Relaxed structures from a DFT study of C at the asymmetric 61.9° grain boundary (1 -5 5)/(-7 -1 1) (Σ17) in fluorite CoSi2

They can include metastable forms and reference structures, such as a clean host or a free molecule. Learned potentials proposed many of the starting structures, and made any amorphous part.

The guest in the perfect crystal (CCo48Si96), relaxed in r2SCAN:
145
Lattice="13.0204 0 0 -4.3401 12.2757 0 -4.3401 -6.1379 11.276" pbc="T T T"
Co 6.547 0.017 0
Si 2.283 0.847 0
Si 8.691 0.785 0
Si -0.064 2.299 0.001
Si 6.499 2.316 0.001
Co 8.666 3.08 0.001
Si 2.165 5.351 0.002
Si 8.664 5.376 0.003
Co 4.332 6.143 0.001
Co 10.847 6.099 0.001
Si 0.007 6.904 0
Si 6.498 6.938 0
Si -2.161 8.32 0.002
Si 4.356 8.45 0.003
Co -0.063 9.252 0.001
Co 6.534 9.294 0.003
Si 8.642 9.848 0.001
Si 2.175 9.97 0.001
Co -2.206 10.77 0.002
Si 0.118 11.538 0.003
Si 6.488 11.569 0
Co 3.219 -0.043 1.824
Si -1.125 0.796 1.836
Co -3.225 9.259 1.824
Si 7.598 -0.766 1.884
Co 9.775 0.002 1.881
Si 5.422 0.772 1.881
Si 3.26 2.305 1.894
Si 9.75 2.314 1.882
Co -1.081 3.059 1.88
Co 5.406 3.07 1.877
Si 7.577 3.85 1.881
Si 1.079 3.853 1.895
Si -1.085 5.365 1.884
Si 5.418 5.377 1.891
Co 1.087 6.145 1.876
Co 7.589 6.156 1.879
Si -3.259 6.909 1.881
Si 3.262 6.902 1.892
Si 1.087 8.438 1.881
Si 7.596 8.434 1.895
Co 3.248 9.203 1.877
Si 5.407 9.977 1.899
Si 1.122 -0.791 2.004
Si -1.016 9.928 1.974
Co -0.023 0.017 3.669
Si 4.342 -0.766 3.759
Si 10.83 -0.777 3.765
Co 6.499 0.006 3.753
Si 2.184 0.777 3.76
Si 8.671 0.772 3.762
Si 0.002 2.324 3.764
Si 6.502 2.313 3.765
Co 2.176 3.062 3.754
Co 8.673 3.076 3.752
Si -2.175 3.844 3.76
Si 4.346 3.845 3.769
Si 2.167 5.372 3.764
Si 8.67 5.375 3.766
Co -2.177 6.148 3.752
Co 4.337 6.141 3.784
Si 0.006 6.899 3.764
Si 6.504 6.9 3.769
Si -2.169 8.438 3.759
Si 4.339 8.443 3.763
Co 0.022 9.192 3.797
Co 6.52 9.205 3.755
Si -4.343 9.96 3.761
Si 2.179 9.975 3.765
Co 7.603 -3.065 5.642
Si 3.254 -2.3 5.644
Si 9.769 -2.304 5.638
Si 1.067 -0.755 5.608
Si 7.588 -0.762 5.64
Co 3.249 0.005 5.626
Co 9.766 -0.008 5.636
Si -1.082 0.766 5.61
Si 5.424 0.77 5.638
Si -3.242 2.293 5.611
Si 3.253 2.304 5.64
Co -1.076 3.071 5.635
Si 1.09 3.835 5.637
Si 7.594 3.838 5.631
Si -1.092 5.375 5.639
Co 1.085 6.131 5.643
Si -3.257 6.907 5.637
Si -5.425 8.439 5.64
Co -3.26 9.212 5.626
Co 5.419 3.075 5.652
Si 5.407 5.384 5.671
Co -5.432 6.142 5.651
Si 3.257 6.905 5.665
Si 1.097 8.432 5.669
Si 2.164 -3.827 7.514
Si 8.682 -3.815 7.515
Co -2.164 -3.077 7.523
Co 4.333 -3.062 7.526
Si 0.005 -2.294 7.506
Si 6.505 -2.292 7.514
Si -2.173 -0.768 7.517
Si 4.328 -0.763 7.515
Co -0.002 0.002 7.495
Co 6.503 0.012 7.526
Si -4.336 0.76 7.511
Si 2.166 0.761 7.506
Si -0.001 2.304 7.517
Si 6.508 2.302 7.522
Co -4.319 3.053 7.481
Co 2.179 3.067 7.524
Si -2.161 3.835 7.51
Si 4.337 3.823 7.516
Si -4.339 5.37 7.52
Si 2.149 5.362 7.516
Co -2.182 6.141 7.525
Si -6.498 6.914 7.515
Si -0.009 6.91 7.513
Co 4.318 6.154 7.607
Si -5.359 3.789 9.303
Si 5.459 5.348 9.277
Si -1.079 -3.834 9.384
Si 5.408 -3.824 9.398
Co 1.067 -3.069 9.397
Co 7.598 -3.077 9.396
Si -3.262 -2.285 9.376
Si 3.237 -2.287 9.394
Si 1.078 -0.763 9.391
Si 7.594 -0.771 9.397
Co -3.253 0.008 9.401
Co 3.249 0.019 9.4
Si -1.078 0.762 9.383
Si 5.422 0.773 9.396
Si -3.254 2.3 9.4
Si 3.253 2.296 9.387
Co -1.093 3.064 9.402
Si 1.068 3.839 9.379
Si -1.082 5.372 9.395
Co 1.093 6.14 9.396
Si -3.259 6.909 9.395
Si 3.213 6.936 9.434
Co 5.454 3.122 9.456
Co -5.462 6.093 9.453
C 8.172 -5.782 11.272
Co -2.244 -3.122 11.274
Si -0.035 -2.301 11.274
Si 6.499 -2.315 11.275

The guest in the perfect crystal (CCo48Si96), relaxed in r2SCAN:
145
Lattice="13.0204 0 0 -4.3401 12.2757 0 -4.3401 -6.1379 11.276" pbc="T T T"
Si 8.66 0.784 0.002
Si 6.495 2.311 0.007
Co 8.657 3.092 0.033
Si 2.168 5.365 0.006
Si 8.669 5.391 0.006
Si 0.006 6.908 0.003
Si -2.167 8.431 0
Si 4.338 8.44 0.008
Si 2.177 9.97 0.005
Si 8.649 10.022 0.003
Si 6.454 11.484 0.019
C 8.444 12.119 0.136
Co 3.183 0.007 1.838
Si -1.089 0.746 1.839
Co -1.075 3.015 1.837
Co -3.285 9.27 1.836
Si 1.062 -0.755 1.858
Si 7.592 -0.763 1.88
Co 9.782 0.005 1.856
Si 5.401 0.764 1.875
Si 3.256 2.323 1.898
Si 9.742 2.31 1.889
Co 5.41 3.07 1.879
Si 1.09 3.857 1.899
Si 7.572 3.856 1.902
Si -1.088 5.355 1.877
Si 5.425 5.374 1.871
Co 1.082 6.135 1.891
Co 7.593 6.158 1.88
Si -3.255 6.933 1.87
Si 3.259 6.904 1.882
Si 1.086 8.438 1.875
Si 7.579 8.446 1.888
Co 3.256 9.211 1.894
Si -1.088 9.973 1.857
Si 5.412 9.968 1.896
Si 4.32 -0.755 3.733
Co -0.007 0.008 3.682
Si 8.672 0.774 3.748
Si -2.17 3.833 3.737
Co -2.164 6.141 3.747
Si -2.188 8.449 3.729
Co -0.022 9.222 3.722
Si 10.839 -0.765 3.756
Co 6.499 -0.002 3.754
Si 2.173 0.781 3.77
Si -0.005 2.311 3.761
Si 6.499 2.308 3.766
Co 2.159 3.08 3.766
Co 8.675 3.076 3.76
Si 4.34 3.838 3.762
Si 2.164 5.381 3.777
Si 8.677 5.38 3.762
Co 4.354 6.131 3.756
Si 0.002 6.907 3.765
Si 6.512 6.912 3.758
Si 4.33 8.444 3.775
Co 6.498 9.216 3.767
Si -4.349 9.971 3.762
Si 2.167 9.976 3.766
Si 3.263 -2.303 5.639
Si 9.752 -2.294 5.637
Si 1.074 -0.756 5.603
Si 7.582 -0.763 5.64
Co 3.259 -0.01 5.634
Co 9.754 -0.001 5.628
Si -1.086 0.772 5.606
Si 5.427 0.78 5.64
Si -3.255 2.305 5.634
Si 3.254 2.291 5.636
Co -1.084 3.084 5.628
Si 1.079 3.85 5.64
Si 7.595 3.839 5.636
Si -1.088 5.382 5.638
Co 7.581 6.141 5.645
Si -3.258 6.902 5.633
Si 3.312 6.87 5.585
Si -5.411 8.445 5.631
Si 1.029 8.481 5.551
Co -3.241 9.21 5.629
Co 5.418 3.088 5.652
Si 5.41 5.385 5.672
Co 1.114 6.185 5.702
Co 3.221 9.171 5.7
Si 2.179 -3.828 7.513
Si 8.779 -3.787 7.512
Co -2.136 -3.051 7.513
Co 4.407 -3.112 7.526
Si 0.024 -2.288 7.503
Si 6.521 -2.198 7.544
Si -2.169 -0.75 7.508
Si 4.336 -0.774 7.516
Co -0.002 0.005 7.491
Co 6.508 0.037 7.537
Si 2.169 0.749 7.507
Si -4.337 0.778 7.512
Si -0.012 2.3 7.509
Si 6.496 2.326 7.54
Co 2.167 3.039 7.517
Co -4.345 3.073 7.517
Si -2.174 3.833 7.513
Si 4.325 3.831 7.505
Si 2.159 5.268 7.523
Si -4.36 5.374 7.53
Co -2.201 6.13 7.532
Si -6.503 6.927 7.496
Si -0.088 6.865 7.545
Co 2.168 7.679 7.516
Co 4.274 6.191 7.611
Si 5.467 5.347 9.306
Si -1.06 -3.812 9.381
Co 7.587 -3.183 9.388
Co 1.095 -3.063 9.388
Si -3.247 -2.279 9.373
Si 3.254 -2.296 9.387
Si 1.076 -0.759 9.387
Si 7.595 -0.79 9.403
Co -3.263 -0.007 9.395
Co 3.255 -0.003 9.39
Si -1.087 0.772 9.382
Si 5.418 0.807 9.406
Si -3.246 2.298 9.396
Si 3.24 2.288 9.397
Co -1.077 3.083 9.397
Co 5.393 3.143 9.435
Si -5.403 3.819 9.394
Si 1.078 3.831 9.384
Si -1.059 5.381 9.405
Co -5.493 6.14 9.422
Co 1.187 6.187 9.397
Si -3.281 6.905 9.399
Si 5.364 -3.795 9.489
Si 3.372 6.82 9.619
Co 2.174 -6.134 11.27
Si -2.086 -5.328 11.269
Si -4.345 -3.716 11.27
Co -2.217 -3.11 11.269
Si -0.019 -2.303 11.269
Si 6.489 -2.28 11.273
Co -6.505 -0.004 11.269
Co -0.008 0 11.268
Si 2.165 0.781 11.271
Co -4.34 3.073 11.271
Co 2.176 3.106 11.273
Si -4.319 5.368 11.274

The guest in the perfect crystal (CCo48Si96), relaxed in r2SCAN:
145
Lattice="13.0204 0 0 -4.3401 12.2757 0 -4.3401 -6.1379 11.276" pbc="T T T"
Si 6.5 2.315 0.007
Si 4.32 3.839 0.005
Si 8.666 5.376 0.009
Si 0.006 6.891 0.005
Si 6.502 6.926 0.005
Si -2.148 8.419 0.003
Co 0.022 9.193 0.033
Si 2.188 9.976 0.007
Si 0.027 11.496 0.003
Co 3.207 0.002 1.842
Co 9.828 -0.002 1.839
Si -1.073 0.761 1.847
Co -1.061 3.013 1.838
Co -3.271 9.255 1.841
Si 7.613 -0.756 1.875
Si 5.412 0.768 1.879
Si 3.262 2.323 1.899
Si 9.762 2.305 1.858
Co 5.414 3.073 1.892
Si 1.091 3.841 1.887
Si 7.584 3.846 1.873
Si -1.088 5.35 1.875
Si 5.413 5.38 1.883
Co 1.083 6.126 1.882
Co 7.589 6.149 1.892
Si -3.258 6.921 1.878
Si 3.25 6.911 1.87
Si 1.104 8.426 1.907
Si 7.58 8.427 1.901
Co 3.266 9.215 1.883
Si -1.056 9.957 1.895
Si 5.423 9.97 1.889
Si 1.133 -0.801 1.953
Si 4.337 -0.764 3.744
Co -0.004 0.004 3.679
Si 8.69 0.762 3.73
Co 8.695 3.06 3.722
Si -2.159 3.831 3.729
Si -2.173 8.442 3.744
Si 10.835 -0.773 3.77
Co 6.507 0.013 3.751
Si 2.18 0.778 3.77
Si -0.001 2.319 3.77
Si 6.502 2.311 3.769
Co 2.174 3.068 3.766
Si 4.343 3.841 3.774
Si 2.161 5.374 3.765
Si 8.671 5.375 3.769
Co -2.182 6.138 3.75
Co 4.32 6.153 3.755
Si 0 6.902 3.763
Si 6.507 6.904 3.774
Si 4.336 8.447 3.764
Co 0.001 9.207 3.767
Co 6.513 9.205 3.767
Si -4.346 9.964 3.769
Si 2.174 9.979 3.763
Si 7.642 3.804 5.549
Si 3.251 -2.297 5.635
Si 9.758 -2.281 5.635
Si 1.079 -0.762 5.611
Si 7.584 -0.767 5.639
Co 3.26 0.01 5.63
Co 9.755 0.02 5.634
Si -1.079 0.765 5.604
Si 5.428 0.775 5.637
Si -3.268 2.311 5.643
Si 3.26 2.306 5.644
Co -1.106 3.074 5.635
Si 1.067 3.838 5.634
Si -1.087 5.381 5.638
Si 5.358 5.418 5.59
Co 1.095 6.14 5.65
Si -3.261 6.902 5.637
Si -5.426 8.432 5.643
Si 1.079 8.444 5.645
Co -3.261 9.2 5.629
Co 3.257 9.199 5.649
Co 5.449 3.118 5.704
Co 7.557 6.099 5.702
Si 3.262 6.902 5.672
Si 2.165 -3.825 7.518
Si 8.684 -3.824 7.513
Co 4.333 -3.063 7.521
Co -2.173 -3.03 7.516
Si 0.006 -2.292 7.508
Si 6.505 -2.309 7.522
Si 4.328 -0.765 7.519
Si -2.176 -0.742 7.51
Co -0.004 0.003 7.491
Co 6.503 -0.02 7.533
Si -4.344 0.783 7.514
Si 2.164 0.759 7.508
Si 6.491 2.211 7.545
Si -0.028 2.298 7.511
Co -4.411 3.12 7.526
Co 2.131 3.06 7.518
Si -2.185 3.836 7.516
Si 4.234 3.804 7.519
Co 6.51 4.603 7.521
Si -4.261 5.418 7.545
Si 2.158 5.363 7.514
Co -2.153 6.152 7.532
Si 0.008 6.915 7.522
Si -6.514 7.016 7.519
Co 4.395 6.098 7.613
Si -1.082 -3.82 9.38
Si 5.397 -3.817 9.401
Co 1.067 -3.075 9.399
Co 7.6 -3.105 9.408
Si -3.261 -2.28 9.385
Si 3.236 -2.287 9.395
Si 1.079 -0.764 9.388
Si 7.592 -0.784 9.405
Co -3.261 0.011 9.391
Co 3.255 0.02 9.402
Si -1.082 0.765 9.385
Si 5.418 0.799 9.403
Si -3.258 2.303 9.391
Si 3.24 2.294 9.382
Co -1.098 3.07 9.392
Co 5.432 3.19 9.396
Si 1.063 3.835 9.388
Si -1.071 5.377 9.404
Co -5.536 6.092 9.395
Co 1.12 6.145 9.41
Si -3.285 6.903 9.403
Si 3.216 6.934 9.365
Si -5.367 3.797 9.487
Si 5.294 5.464 9.617
C 8.448 -5.977 11.154
Co 2.161 -6.129 11.272
Si 4.327 -5.364 11.27
Si -2.061 -5.332 11.274
Si -4.355 -3.873 11.257
Co -2.214 -3.128 11.269
Co 4.332 -3.063 11.275
Si 6.502 -2.289 11.269
Si -2.177 -0.787 11.273
Co -0.005 0.004 11.269
Co 6.5 0.008 11.272
Si 0.016 2.315 11.274
Co 2.211 3.131 11.272
Si 4.341 3.726 11.274
Si 2.203 5.398 11.258

The guest in the perfect crystal (CCo48Si96), relaxed in r2SCAN:
145
Lattice="13.0204 0 0 -4.3401 12.2757 0 -4.3401 -6.1379 11.276" pbc="T T T"
Si -0.004 2.256 0.011
Co 2.134 3.009 0.002
Si 10.83 3.848 0.001
Si 2.168 5.35 0.001
Si 8.671 5.377 0.001
Co 4.342 6.126 0.003
Si 0 6.902 0
Si -2.155 8.422 0.004
Si 4.357 8.439 0
Co 0.006 9.214 0.001
Co 6.539 9.286 0.005
Si 2.18 9.976 0.001
Si 0.027 11.497 0.003
Si 6.522 11.537 0.02
Co 6.533 0.048 0.055
Co 8.635 3.034 0.051
C 12.793 0.066 0.182
Si 1.015 -0.737 1.829
Co 3.147 -0.018 1.842
Co -3.278 9.282 1.838
Si 7.596 -0.873 1.877
Co 9.73 0.057 1.858
Si 5.293 0.723 1.875
Si -1.124 0.784 1.901
Co 7.598 1.536 1.876
Si 3.268 2.314 1.897
Si 9.848 2.362 1.876
Co -1.04 3.04 1.854
Co 5.479 3.018 1.875
Si 1.103 3.853 1.891
Si 7.583 3.959 1.879
Si -1.081 5.361 1.875
Si 5.422 5.367 1.889
Co 1.089 6.133 1.878
Co 7.589 6.191 1.878
Si -3.258 6.943 1.871
Si 3.261 6.884 1.888
Si 1.087 8.431 1.885
Si 7.584 8.459 1.894
Co 3.26 9.17 1.883
Si -1.076 9.96 1.881
Si 5.413 9.984 1.89
Si 4.328 -0.761 3.743
Co -0.024 0.008 3.694
Co 6.528 0.047 3.694
Co 8.643 3.031 3.698
Si -2.176 3.842 3.747
Co -2.18 6.141 3.742
Si -2.179 8.449 3.738
Si 10.827 -0.766 3.767
Si 8.722 0.737 3.844
Si 2.159 0.772 3.769
Si 0.012 2.32 3.772
Co 2.184 3.07 3.756
Si 4.352 3.836 3.761
Si 2.166 5.377 3.768
Si 8.674 5.371 3.757
Co 4.344 6.126 3.777
Si -0.004 6.911 3.755
Si 6.507 6.917 3.767
Si 4.335 8.431 3.772
Co 0.002 9.216 3.757
Co 6.501 9.226 3.758
Si -4.346 9.976 3.763
Si 2.166 9.98 3.758
Si 6.455 2.342 3.85
Co 7.582 -3.054 5.64
Si 3.253 -2.304 5.638
Si 9.756 -2.298 5.642
Si 1.077 -0.757 5.611
Si 7.578 -0.758 5.636
Co 3.262 0 5.626
Si -1.082 0.772 5.62
Si 5.428 0.764 5.637
Si -3.264 2.312 5.63
Si 3.25 2.299 5.644
Co -1.098 3.08 5.625
Si 1.078 3.839 5.633
Si 7.602 3.837 5.631
Si -1.095 5.387 5.641
Co -5.418 6.132 5.637
Co 1.079 6.143 5.637
Si -3.246 6.908 5.641
Si -5.427 8.439 5.633
Si 1.075 8.443 5.649
Co -3.258 9.21 5.623
Co -3.247 -0.005 5.667
Co 5.41 3.081 5.677
Si 5.417 5.382 5.668
Si 3.261 6.908 5.658
Si 2.167 -3.83 7.505
Si 8.672 -3.815 7.509
Co -2.181 -3.072 7.516
Co 4.341 -3.063 7.531
Si -0.01 -2.288 7.485
Si 6.517 -2.304 7.54
Si -2.165 -0.768 7.533
Si 4.331 -0.764 7.519
Co 0 0.01 7.496
Co 6.504 0 7.528
Si -4.341 0.77 7.528
Si 2.171 0.764 7.508
Si -0.014 2.308 7.512
Si 6.5 2.306 7.545
Co -4.339 3.074 7.511
Co 2.162 3.07 7.518
Si -2.168 3.836 7.516
Si 4.321 3.831 7.517
Si -4.345 5.378 7.531
Si 2.164 5.361 7.489
Co -2.173 6.138 7.54
Si -6.492 6.918 7.494
Si 0.007 6.902 7.527
Co 4.341 6.15 7.592
Si 5.477 5.343 9.316
Si -1.081 -3.819 9.373
Si 5.402 -3.818 9.406
Co 1.059 -3.053 9.358
Co 7.603 -3.127 9.445
Si -3.257 -2.295 9.389
Si 3.246 -2.29 9.397
Si 1.077 -0.756 9.383
Si 7.596 -0.786 9.402
Co -3.255 -0.004 9.404
Co 3.253 0.005 9.402
Si -1.079 0.77 9.39
Si 5.421 0.796 9.398
Si -3.252 2.295 9.392
Si 3.238 2.292 9.391
Co -1.087 3.079 9.403
Co 5.405 3.131 9.44
Si -5.4 3.816 9.388
Si 1.076 3.83 9.381
Si -1.073 5.378 9.409
Co -5.471 6.136 9.436
Co 1.16 6.131 9.405
Si -3.269 6.903 9.4
Si 3.26 6.907 9.403
Si 4.374 -5.392 11.183
Si 2.106 -3.796 11.182
Si -2.1 -5.343 11.269
Si -0.017 -2.308 11.274
Co 6.5 -0.005 11.274
Si 2.164 0.806 11.272
Si 4.331 3.822 11.272

The guest in the perfect crystal (CCo48Si96), relaxed in r2SCAN:
145
Lattice="13.0204 0 0 -4.3401 12.2757 0 -4.3401 -6.1379 11.276" pbc="T T T"
Co 6.51 0.01 0.003
Si 2.131 0.759 0.003
Si -0.006 2.279 0.004
Si 6.487 2.312 0.003
Co 8.665 3.069 0.001
Si 4.314 3.833 0
Si 10.82 3.864 0.015
Si 2.166 5.352 0.002
Co -2.172 6.149 0.002
Co 4.335 6.14 0.011
Si -2.167 8.435 0.002
Co -0.004 9.201 0
Co 6.554 9.278 0.014
Si 0.023 11.495 0.02
Co 3.187 0.004 1.845
Co 9.829 -0.003 1.847
Co -1.07 3.014 1.844
Co 7.602 6.137 1.848
Co 3.24 9.221 1.847
Co -3.291 9.275 1.847
Si 7.613 -0.757 1.871
Si -1.127 0.802 1.949
Si 5.402 0.772 1.877
Si 3.251 2.313 1.888
Si 9.733 2.319 1.887
Co 5.406 3.083 1.888
Si 1.087 3.847 1.884
Si 7.579 3.843 1.876
Si -1.084 5.356 1.878
Si 5.411 5.378 1.895
Co 1.093 6.132 1.887
Si -3.26 6.936 1.867
Si 3.256 6.903 1.891
Si 1.085 8.433 1.878
Si 7.581 8.437 1.9
Si -1.067 9.959 1.883
Si 5.416 9.967 1.898
Si 1.12 -0.788 1.951
Si 4.329 -0.758 3.738
Co -0.012 -0.003 3.692
Co 6.512 -0.01 3.745
Si 8.68 0.777 3.736
Si -2.167 3.837 3.736
Co -2.192 6.142 3.744
Si 6.555 6.866 3.677
Si -2.172 8.448 3.737
Si 4.276 8.476 3.677
Si 10.831 -0.783 3.781
Si 2.176 0.785 3.777
Si 0.002 2.32 3.78
Si 6.504 2.297 3.759
Co 2.168 3.079 3.759
Co 8.669 3.087 3.76
Si 4.337 3.846 3.767
Si 2.168 5.379 3.769
Si 8.665 5.378 3.767
Co 4.364 6.184 3.83
Si -0.013 6.906 3.756
Co 0.01 9.209 3.759
Co 6.47 9.162 3.821
Si -4.358 9.96 3.779
Si 2.172 9.972 3.763
Co 1.122 -3.055 5.633
Si 3.277 -2.295 5.637
Si 9.756 -2.185 5.646
Si 1.079 -0.755 5.621
Si 7.585 -0.765 5.641
Co -3.265 0.046 5.633
Co 3.257 0 5.632
Si 5.43 0.744 5.638
Si -1.082 0.773 5.62
Si -3.266 2.329 5.641
Si 3.249 2.298 5.643
Co 5.421 3.03 5.647
Co -1.096 3.078 5.633
Si 1.074 3.838 5.642
Si 7.589 3.846 5.642
Si -1.121 5.374 5.641
Co 1.038 6.129 5.648
Co 7.531 6.187 5.647
Si -3.258 6.905 5.64
Si 1.084 8.444 5.644
Si -5.322 8.476 5.647
Co 3.313 9.169 5.645
Si 5.42 5.263 5.654
Si 3.144 6.873 5.653
Co 5.412 7.664 5.656
Si 2.175 -3.827 7.526
Co -2.202 -3.106 7.464
Co 4.351 -3.065 7.523
Si -0.004 -2.296 7.512
Si 6.516 -2.304 7.529
Si -2.174 -0.764 7.513
Si 4.331 -0.763 7.523
Co -0.008 -0.002 7.499
Co 6.511 -0.008 7.533
Si -4.343 0.783 7.523
Si 2.164 0.771 7.509
Si -0.005 2.303 7.512
Si 6.501 2.299 7.539
Co -4.351 3.087 7.523
Co 2.171 3.081 7.521
Si -2.173 3.838 7.521
Si 4.331 3.839 7.509
Si -4.355 5.381 7.532
Si 2.166 5.369 7.511
Co -2.189 6.144 7.533
Co 4.37 6.189 7.514
Si -0.01 6.903 7.539
Si 8.631 -3.782 7.604
Si -6.45 6.885 7.603
Si -1.088 -3.824 9.385
Si 5.4 -3.823 9.407
Co 1.062 -3.061 9.393
Si -3.251 -2.295 9.382
Si 3.238 -2.292 9.391
Si 1.075 -0.755 9.395
Si 7.593 -0.782 9.412
Co -3.25 -0.014 9.393
Co 3.247 0.014 9.394
Si -1.08 0.769 9.393
Si 5.421 0.798 9.4
Si -3.251 2.294 9.394
Si 3.243 2.299 9.394
Co -1.079 3.071 9.394
Co 5.4 3.139 9.426
Si -5.414 3.826 9.404
Si 1.076 3.83 9.391
Si -1.067 5.382 9.402
Si 5.413 5.384 9.388
Co 1.15 6.144 9.427
Si -3.277 6.908 9.41
Si 3.266 6.902 9.393
Co 7.588 -3.111 9.463
Co -5.47 6.124 9.465
C 4.364 6.163 11.023
Si 4.323 -5.361 11.274
Co -2.217 -3.124 11.269
Si 4.339 -0.762 11.259
Si -4.333 0.759 11.275
Si 2.165 0.798 11.267
Si 0.02 2.313 11.27
Si -2.174 3.846 11.255
Si 4.342 3.867 11.269
Si 2.177 5.384 11.271
